Calculated properties

Formula  Case  Theory  Remark  Result
amorphous In-Ga-Zn-O (In:Ga:Zn = 3:1:1)  O atom (neighbours Zn at 1.89 Å (which has 3 O), Zn at 1.97 Å (4 O), Zn at 2.04 Å (4 O), Zn at 2.12 Å (4 O); 3.14 Å from the defect) at an O vacancy (charge +2; the missing O was bonded to 1 In and 3 Zn; nearest metals Zn at 2.2 Å, Zn at 2.6 Å, In at 2.7 Å, Zn at 2.7 Å and Zn at 3.3 Å), 1 eV broadening, energies calibrated against the measured ZnO peak  r2SCAN with half a core hole  such values missed their lab check; a learned potential made the glass  oxygen K-edge XAS onset (0.25 Mb cross-section threshold) 532.00 eV; O K-edge XAS centroid (528–548 eV) 538.64 eV; O K-edge absorption peak energy (single peak) 535.4 eV
C2H2/CoAl(110) with mixed Al/Co termination  -  detailed balance with unit sticking on rev-vdW-DF2  this method missed its lab check on binding energies  log10 k_des (s⁻¹) at 200 °C -15.0; log10 k_des (s⁻¹) at 300 °C -9.4; log10 k_des (s⁻¹) at 400 °C -5.5